Simulation summary

When Cl at the Ru(0001)/O-terminated α-quartz SiO₂(0001) coincidence interface (1 solute per 0.82 nm², 13:4 surface unit cell match, twist angle 13.9°, SiO₂ strain -0.9% and -0.9%) is calculated with RPBE (remark: not checked against measurements; an idealized interface, with no sites tried inside the SiO2; a lower, rearranged form isn't counted; may depend strongly on the coverage), the lowest segregation energy, referenced to a substitutional site in bulk Ru (negative values favour segregation) is -3.19 eV.